Relaxed structures from a DFT study of a Ga vacancy near the interface of pseudomorphic Al0.5Ga0.5N on GaN(0001)

They can include metastable forms and reference structures, such as a clean host or a free molecule. Learned potentials proposed many of the starting structures, and made any amorphous part.

A periodic cell (Al80Ga239N320, charge +1), relaxed in HSE06:
639
Lattice="12.7344 11.0283 0 -12.7344 11.0283 0 0 0 25.6158" pbc="T T T"
N 0.003 1.841 0.723
N -4.779 4.594 0.678
N -1.592 4.597 0.722
N 1.582 4.6 0.665
N 4.776 4.596 0.734
N -6.37 7.349 0.678
N -3.184 7.353 0.723
N -0.005 7.353 0.678
N 3.178 7.356 0.712
N 6.373 7.354 0.667
N -11.141 10.108 0.722
N -7.962 10.105 0.678
N -4.775 10.109 0.722
N -1.596 10.109 0.678
N 1.591 10.111 0.723
N 4.773 10.107 0.679
N 7.962 10.112 0.722
N 11.142 10.11 0.678
N -9.552 12.855 0.665
N -6.368 12.86 0.71
N -3.189 12.867 0.679
N 0 12.868 0.723
N 3.181 12.865 0.679
N 6.368 12.867 0.723
N 9.549 12.866 0.678
N -4.772 15.629 0.666
N -1.589 15.625 0.722
N 1.59 15.622 0.678
N 4.777 15.624 0.723
N -3.18 18.384 0.723
N -0.001 18.379 0.678
N 3.185 18.38 0.723
Ga -3.192 3.674 1.328
Ga 0 3.68 1.338
Ga 3.171 3.668 1.271
Ga -4.782 6.429 1.329
Ga -1.591 6.437 1.341
Ga 1.581 6.434 1.321
Ga 4.78 6.441 1.289
Ga -9.547 9.189 1.342
Ga -6.372 9.183 1.328
Ga -3.18 9.192 1.342
Ga -0.008 9.191 1.328
Ga 3.186 9.197 1.339
Ga 6.364 9.192 1.325
Ga 9.557 9.196 1.342
Ga -11.14 11.945 1.338
Ga -7.965 11.938 1.321
Ga -4.77 11.946 1.338
Ga -1.597 11.945 1.329
Ga 4.77 11.946 1.329
Ga 11.137 11.945 1.329
Ga 1.596 11.953 1.342
Ga 7.964 11.953 1.342
Ga -6.358 14.704 1.287
Ga -3.185 14.703 1.325
Ga 0.006 14.707 1.342
Ga 3.179 14.701 1.33
Ga 6.371 14.707 1.343
Ga -4.776 17.462 1.321
Ga -1.584 17.465 1.341
Ga 1.587 17.457 1.329
Ga 4.78 17.462 1.343
Ga -0.006 20.214 1.328
N 2.966 3.55 3.21
N 4.779 6.679 3.223
N -6.155 14.585 3.22
N -3.19 3.676 3.291
N -0.01 3.678 3.3
N -4.779 6.431 3.292
N -1.594 6.435 3.3
N 1.58 6.438 3.292
N -9.551 9.186 3.3
N -6.369 9.185 3.292
N -3.181 9.189 3.3
N -0.005 9.193 3.292
N 3.179 9.202 3.3
N 6.371 9.202 3.292
N 9.555 9.196 3.3
N -11.148 11.937 3.3
N -7.962 11.934 3.292
N -4.769 11.939 3.3
N -1.595 11.948 3.292
N 4.773 11.947 3.293
N 11.14 11.948 3.292
N 1.592 11.953 3.3
N 7.961 11.954 3.3
N -3.175 14.704 3.292
N 0.005 14.705 3.299
N 3.182 14.703 3.292
N 6.367 14.705 3.3
N -4.767 17.468 3.292
N -1.587 17.463 3.3
N 1.59 17.459 3.292
N 4.776 17.461 3.3
N -0.005 20.214 3.291
Ga -0.005 1.836 3.929
Ga -4.779 4.595 3.932
Ga -1.608 4.598 3.93
Ga -6.368 7.347 3.932
Ga -3.19 7.35 3.929
Ga -0.017 7.363 3.934
Ga -11.148 10.093 3.93
Ga -7.959 10.089 3.934
Ga -4.774 10.095 3.93
Ga -1.595 10.113 3.932
Ga 1.58 10.121 3.93
Ga 4.776 10.116 3.933
Ga 7.968 10.122 3.93
Ga 11.146 10.113 3.932
Ga -3.181 12.866 3.933
Ga -0.002 12.868 3.929
Ga 3.184 12.869 3.932
Ga 6.365 12.868 3.929
Ga 9.552 12.87 3.932
Ga -1.579 15.626 3.93
Ga 1.596 15.623 3.932
Ga 4.774 15.622 3.929
Ga -3.167 18.391 3.931
Ga 0.004 18.379 3.933
Ga 3.182 18.374 3.929
Ga 1.544 4.63 3.957
Ga 3.129 7.377 3.954
Ga 6.422 7.382 3.957
Ga -9.547 12.807 3.956
Ga -6.375 12.808 3.953
Ga -4.726 15.659 3.956
N 0 1.839 5.889
N -4.777 4.595 5.89
N -1.597 4.597 5.889
N 1.582 4.601 5.897
N -6.368 7.351 5.89
N -3.186 7.351 5.888
N -0.002 7.353 5.892
N 3.173 7.359 5.896
N 6.376 7.359 5.898
N -11.144 10.105 5.889
N -7.96 10.109 5.892
N -4.777 10.105 5.889
N -1.594 10.11 5.89
N 1.587 10.113 5.889
N 4.775 10.109 5.891
N 7.962 10.113 5.889
N 11.144 10.11 5.89
N -9.552 12.856 5.897
N -6.369 12.856 5.895
N -3.186 12.867 5.891
N -0.003 12.868 5.888
N 3.182 12.866 5.89
N 6.366 12.866 5.888
N 9.551 12.868 5.89
N -4.767 15.63 5.897
N -1.589 15.625 5.889
N 1.592 15.623 5.89
N 4.774 15.623 5.888
N -3.184 18.381 5.89
N 0 18.38 5.89
N 3.183 18.379 5.889
N 4.773 4.598 6.151
Ga 3.129 3.646 6.542
Ga -3.189 3.677 6.527
Ga -0.018 3.673 6.531
Ga -4.777 6.432 6.526
Ga -1.597 6.434 6.528
Ga 1.582 6.439 6.543
Ga 4.774 6.497 6.543
Ga -9.553 9.185 6.528
Ga -6.368 9.185 6.528
Ga -3.184 9.187 6.527
Ga -0.004 9.194 6.528
Ga 3.177 9.207 6.532
Ga 6.372 9.208 6.532
Ga 9.552 9.193 6.528
Ga -11.155 11.935 6.531
Ga -7.96 11.937 6.543
Ga -4.766 11.935 6.531
Ga -1.59 11.947 6.526
Ga 11.14 11.947 6.526
Ga 1.589 11.952 6.526
Ga 4.775 11.952 6.526
Ga 7.959 11.952 6.526
Ga -6.316 14.674 6.541
Ga -3.168 14.702 6.532
Ga 0.003 14.705 6.526
Ga 3.184 14.705 6.525
Ga 6.365 14.705 6.525
Ga -4.767 17.468 6.543
Ga -1.589 17.462 6.528
Ga 1.592 17.46 6.526
Ga 4.774 17.459 6.525
Ga -0.002 20.215 6.527
N -3.185 3.677 8.482
N -0.003 3.676 8.486
N 3.175 3.672 8.493
N -4.777 6.433 8.482
N -1.594 6.433 8.485
N 1.59 6.434 8.491
N 4.774 6.443 8.496
N -9.552 9.19 8.485
N -6.368 9.19 8.483
N -3.185 9.19 8.485
N -0.002 9.191 8.483
N 3.181 9.192 8.486
N 6.367 9.193 8.485
N 9.55 9.191 8.485
N -11.145 11.945 8.486
N -7.96 11.946 8.49
N -4.776 11.946 8.486
N -1.593 11.948 8.482
N 1.59 11.948 8.484
N 4.774 11.948 8.482
N 7.958 11.948 8.484
N 11.142 11.948 8.482
N -6.361 14.7 8.495
N -3.183 14.705 8.484
N -0.001 14.705 8.484
N 3.183 14.704 8.481
N 6.365 14.704 8.484
N -4.775 17.463 8.491
N -1.593 17.461 8.485
N 1.591 17.461 8.482
N 4.774 17.461 8.484
N -0.001 20.218 8.482
Ga -0.004 1.836 9.124
Ga -4.777 4.596 9.118
Ga -1.598 4.595 9.123
Ga 1.583 4.598 9.129
Ga 4.773 4.595 9.122
Ga -6.368 7.351 9.118
Ga -3.188 7.351 9.121
Ga -0.005 7.356 9.123
Ga 3.175 7.359 9.132
Ga 6.373 7.36 9.129
Ga -11.146 10.105 9.123
Ga -7.959 10.104 9.123
Ga -4.777 10.105 9.123
Ga -1.593 10.111 9.119
Ga 1.587 10.112 9.123
Ga 4.775 10.114 9.121
Ga 7.959 10.112 9.123
Ga 11.143 10.111 9.119
Ga -9.554 12.859 9.129
Ga -6.367 12.858 9.131
Ga -3.182 12.866 9.121
Ga -0.002 12.867 9.121
Ga 3.183 12.868 9.118
Ga 6.365 12.867 9.12
Ga 9.55 12.868 9.118
Ga -4.767 15.626 9.129
Ga -1.59 15.624 9.123
Ga 1.593 15.624 9.118
Ga 4.773 15.622 9.12
Ga -3.181 18.383 9.126
Ga 0.001 18.38 9.119
Ga 3.181 18.378 9.121
N -0.004 1.837 11.08
N -4.775 4.596 11.073
N -1.596 4.594 11.08
N 1.592 4.597 11.079
N 4.771 4.594 11.078
N -6.367 7.353 11.073
N -3.188 7.351 11.079
N 0 7.354 11.076
N 3.179 7.352 11.085
N 6.369 7.354 11.079
N -11.147 10.108 11.08
N -7.958 10.11 11.076
N -4.779 10.108 11.08
N -1.592 10.111 11.074
N 1.587 10.108 11.08
N 4.776 10.111 11.075
N 7.955 10.108 11.08
N 11.143 10.111 11.074
N -9.55 12.867 11.079
N -6.371 12.864 11.084
N -3.183 12.868 11.075
N -0.004 12.865 11.079
N 3.184 12.867 11.073
N 6.363 12.865 11.079
N 9.552 12.868 11.073
N -4.774 15.625 11.079
N -1.596 15.622 11.08
N 1.592 15.624 11.073
N 4.771 15.622 11.078
N -3.187 18.38 11.082
N 0.001 18.382 11.074
N 3.18 18.379 11.079
Ga -3.189 3.675 11.719
Ga -0.002 3.676 11.711
Ga 3.18 3.675 11.722
Ga -4.78 6.431 11.718
Ga -1.593 6.434 11.709
Ga 1.586 6.433 11.724
Ga 4.776 6.435 11.711
Ga -9.551 9.19 11.709
Ga -6.371 9.187 11.72
Ga -3.183 9.191 11.708
Ga -0.004 9.19 11.72
Ga 3.184 9.194 11.711
Ga 6.364 9.192 11.722
Ga 9.552 9.192 11.709
Ga -11.144 11.947 11.711
Ga -7.963 11.944 11.723
Ga -4.773 11.947 11.711
Ga -1.595 11.946 11.719
Ga 1.592 11.949 11.708
Ga 4.772 11.947 11.719
Ga 7.959 11.95 11.708
Ga 11.138 11.946 11.719
Ga -6.367 14.705 11.711
Ga -3.185 14.702 11.722
Ga 0.001 14.705 11.708
Ga 3.18 14.703 11.718
Ga 6.367 14.706 11.707
Ga -4.777 17.461 11.724
Ga -1.59 17.462 11.709
Ga 1.588 17.46 11.718
Ga 4.776 17.462 11.707
Ga -0.004 20.216 11.719
N -3.215 3.659 13.684
N 0.029 3.694 13.663
N 3.153 3.659 13.686
N -4.807 6.416 13.684
N 1.56 6.416 13.687
N -1.563 6.451 13.662
N 4.805 6.451 13.663
N -9.521 9.208 13.661
N -6.399 9.173 13.685
N -3.154 9.208 13.661
N -0.032 9.173 13.685
N 3.213 9.209 13.663
N 6.336 9.173 13.686
N 9.58 9.208 13.662
N -7.99 11.93 13.687
N -1.623 11.93 13.685
N 4.744 11.93 13.684
N 11.111 11.93 13.685
N -11.113 11.965 13.663
N -4.746 11.965 13.663
N 1.621 11.965 13.661
N 7.988 11.965 13.661
N -6.338 14.722 13.662
N -3.215 14.687 13.686
N 0.029 14.722 13.661
N 3.152 14.687 13.684
N 6.397 14.722 13.66
N -4.807 17.444 13.687
N 1.56 17.444 13.684
N -1.562 17.479 13.662
N 4.805 17.479 13.66
N -0.031 20.201 13.684
Ga 0.001 1.839 14.282
Al -4.778 4.595 14.266
Ga -1.592 4.597 14.281
Al 1.589 4.595 14.269
Ga 4.777 4.597 14.283
Al -6.37 7.351 14.266
Ga -3.183 7.354 14.28
Al -0.003 7.352 14.268
Ga 3.185 7.355 14.282
Al 6.365 7.352 14.269
Ga -11.141 10.11 14.281
Al -7.961 10.108 14.268
Ga -4.774 10.11 14.281
Al -1.595 10.109 14.267
Ga 1.593 10.112 14.281
Al 4.773 10.11 14.268
Ga 7.961 10.112 14.281
Al 11.14 10.109 14.267
Al -9.553 12.865 14.269
Ga -6.366 12.868 14.282
Al -3.185 12.865 14.268
Ga 0.001 12.868 14.28
Al 3.181 12.866 14.266
Ga 6.368 12.868 14.28
Al 9.548 12.866 14.267
Al -4.777 15.623 14.269
Ga -1.59 15.625 14.281
Al 1.59 15.623 14.266
Ga 4.777 15.625 14.279
Ga -3.181 18.383 14.282
Al -0.002 18.38 14.267
Ga 3.185 18.381 14.28
N 0.028 1.855 16.238
N -4.809 4.577 16.162
N -1.564 4.612 16.238
N 1.558 4.577 16.164
N 4.803 4.612 16.239
N -6.401 7.333 16.162
N -0.034 7.334 16.163
N 6.334 7.334 16.164
N -3.156 7.369 16.237
N 3.211 7.369 16.239
N -11.115 10.126 16.238
N -7.992 10.091 16.163
N -4.748 10.126 16.238
N -1.625 10.091 16.162
N 1.619 10.126 16.238
N 4.742 10.091 16.163
N 7.987 10.126 16.238
N 11.109 10.091 16.162
N -9.584 12.848 16.164
N -3.217 12.848 16.163
N 3.15 12.848 16.162
N 9.517 12.848 16.162
N -6.339 12.883 16.239
N 0.028 12.883 16.237
N 6.395 12.883 16.237
N -4.809 15.605 16.164
N -1.564 15.64 16.238
N 1.558 15.605 16.162
N 4.803 15.64 16.237
N -3.156 18.397 16.238
N -0.033 18.362 16.162
N 3.211 18.397 16.237
Ga -3.194 3.671 16.805
Al 0.004 3.679 16.802
Ga 3.173 3.671 16.807
Ga -4.786 6.428 16.805
Al -1.588 6.436 16.801
Ga 1.581 6.428 16.806
Al 4.78 6.437 16.803
Al -9.547 9.193 16.801
Ga -6.377 9.184 16.805
Al -3.179 9.193 16.801
Ga -0.01 9.186 16.805
Al 3.188 9.194 16.802
Ga 6.357 9.186 16.806
Al 9.555 9.194 16.801
Ga -7.969 11.942 16.806
Ga -1.601 11.942 16.805
Ga 4.765 11.943 16.805
Ga 11.132 11.942 16.805
Al -11.139 11.95 16.802
Al -4.771 11.95 16.802
Al 1.596 11.951 16.801
Al 7.963 11.951 16.801
Al -6.363 14.708 16.802
Ga -3.193 14.699 16.806
Al 0.005 14.708 16.801
Ga 3.174 14.699 16.805
Al 6.371 14.708 16.801
Ga -4.785 17.457 16.806
Al -1.587 17.465 16.801
Ga 1.582 17.456 16.805
Al 4.78 17.464 16.801
Ga -0.01 20.213 16.805
N 0.033 3.696 18.696
N -1.559 6.453 18.695
N 4.809 6.453 18.697
N -9.518 9.209 18.695
N -3.15 9.21 18.695
N 3.217 9.211 18.696
N 9.584 9.211 18.695
N -11.109 11.967 18.696
N -4.742 11.967 18.696
N 1.625 11.968 18.695
N 7.992 11.968 18.695
N -6.334 14.724 18.697
N 0.034 14.724 18.695
N 6.4 14.724 18.695
N -1.558 17.481 18.695
N 4.809 17.481 18.695
N -3.216 3.658 18.764
N 3.151 3.658 18.766
N -4.808 6.415 18.764
N 1.559 6.415 18.766
N -6.399 9.171 18.764
N -0.033 9.173 18.764
N 6.335 9.173 18.765
N -7.991 11.929 18.766
N -1.624 11.929 18.764
N 4.743 11.93 18.764
N 11.11 11.929 18.764
N -3.216 14.686 18.765
N 3.151 14.686 18.764
N -4.808 17.444 18.766
N 1.56 17.443 18.764
N -0.033 20.2 18.764
Ga 0.006 1.843 19.331
Al -4.782 4.592 19.332
Ga -1.586 4.6 19.332
Al 1.584 4.592 19.331
Ga 4.783 4.6 19.332
Al -6.374 7.348 19.332
Ga -3.177 7.357 19.332
Al -0.008 7.35 19.331
Ga 3.191 7.358 19.332
Al 6.361 7.35 19.332
Ga -11.135 10.113 19.332
Al -7.965 10.104 19.331
Ga -4.768 10.113 19.332
Al -1.599 10.106 19.332
Ga 1.598 10.115 19.332
Al 4.769 10.107 19.331
Ga 7.967 10.115 19.332
Al 11.136 10.106 19.332
Al -9.558 12.863 19.331
Ga -6.359 12.871 19.332
Al -3.189 12.863 19.331
Ga 0.008 12.871 19.332
Al 3.177 12.864 19.332
Ga 6.374 12.872 19.332
Al 9.544 12.863 19.332
Al -4.781 15.62 19.332
Ga -1.583 15.629 19.332
Al 1.586 15.62 19.332
Ga 4.783 15.628 19.332
Ga -3.175 18.386 19.331
Al -0.006 18.377 19.332
Ga 3.191 18.384 19.332
N -4.811 4.575 21.225
N 1.556 4.575 21.226
N -6.403 7.331 21.225
N -0.037 7.333 21.224
N 6.332 7.333 21.226
N -7.995 10.087 21.224
N -1.628 10.089 21.225
N 4.74 10.091 21.224
N 11.107 10.09 21.225
N -9.587 12.846 21.226
N -3.218 12.846 21.224
N 3.148 12.847 21.225
N 9.515 12.847 21.225
N -4.81 15.603 21.226
N 1.556 15.603 21.225
N -0.035 18.36 21.225
N 0.029 1.855 21.293
N -1.563 4.613 21.294
N 4.805 4.613 21.297
N -3.155 7.37 21.294
N 3.213 7.371 21.295
N -11.113 10.126 21.294
N -4.746 10.126 21.294
N 1.621 10.128 21.294
N 7.989 10.128 21.294
N -6.337 12.884 21.295
N 0.03 12.884 21.294
N 6.397 12.884 21.294
N -1.561 15.641 21.294
N 4.805 15.641 21.294
N -3.152 18.399 21.293
N 3.213 18.397 21.294
Ga -3.195 3.671 21.86
Al 0.001 3.678 21.859
Ga 3.172 3.67 21.856
Ga -4.787 6.427 21.86
Al -1.589 6.436 21.861
Ga 1.578 6.43 21.854
Al 4.78 6.438 21.859
Al -9.547 9.192 21.861
Ga -6.378 9.183 21.859
Al -3.179 9.193 21.861
Ga -0.011 9.186 21.86
Al 3.188 9.197 21.859
Ga 6.357 9.188 21.857
Al 9.556 9.194 21.861
Al -11.141 11.948 21.859
Ga -7.969 11.938 21.854
Al -4.769 11.949 21.859
Ga -1.602 11.942 21.86
Ga 4.765 11.943 21.86
Ga 11.131 11.942 21.86
Al 1.596 11.952 21.862
Al 7.963 11.952 21.862
Al -6.361 14.707 21.859
Ga -3.191 14.698 21.857
Al 0.006 14.708 21.862
Ga 3.173 14.699 21.86
Al 6.371 14.708 21.862
Ga -4.783 17.458 21.855
Al -1.586 17.465 21.861
Ga 1.582 17.455 21.86
Al 4.78 17.464 21.862
Ga -0.011 20.212 21.86
N -3.219 3.657 23.82
N 0.031 3.695 23.755
N 3.148 3.656 23.823
N -4.81 6.413 23.82
N 1.554 6.416 23.815
N -1.558 6.454 23.758
N 4.81 6.455 23.761
N -9.517 9.209 23.758
N -6.401 9.169 23.82
N -3.149 9.21 23.758
N -0.035 9.172 23.82
N 3.218 9.214 23.756
N 6.333 9.174 23.818
N 9.586 9.212 23.758
N -7.993 11.923 23.814
N -1.626 11.928 23.821
N 4.741 11.928 23.821
N 11.108 11.928 23.821
N -11.111 11.965 23.755
N -4.738 11.966 23.756
N 1.626 11.969 23.759
N 7.994 11.969 23.758
N -6.332 14.724 23.761
N -3.215 14.684 23.818
N 0.035 14.725 23.758
N 3.149 14.685 23.821
N 6.401 14.725 23.758
N -4.806 17.444 23.815
N 1.558 17.441 23.82
N -1.556 17.482 23.758
N 4.81 17.481 23.758
N -0.035 20.198 23.82
Ga 0.003 1.841 24.382
Al -4.781 4.593 24.393
Ga -1.59 4.599 24.383
Al 1.58 4.597 24.38
Ga 4.78 4.598 24.366
Al -6.372 7.348 24.393
Ga -3.181 7.355 24.384
Al -0.008 7.353 24.391
Ga 3.181 7.361 24.371
Al 6.37 7.356 24.381
Ga -11.138 10.109 24.383
Al -7.963 10.103 24.391
Ga -4.77 10.11 24.383
Al -1.597 10.108 24.393
Ga 1.595 10.115 24.383
Al 4.772 10.11 24.392
Ga 7.965 10.115 24.383
Al 11.14 10.108 24.393
Al -9.556 12.855 24.38
Ga -6.362 12.86 24.37
Al -3.187 12.864 24.392
Ga 0.005 12.87 24.384
Al 3.18 12.865 24.394
Ga 6.372 12.87 24.385
Al 9.547 12.865 24.393
Al -4.772 15.625 24.38
Ga -1.584 15.627 24.383
Al 1.589 15.621 24.393
Ga 4.78 15.626 24.385
Ga -3.175 18.386 24.382
Al -0.002 18.378 24.393
Ga 3.189 18.381 24.384
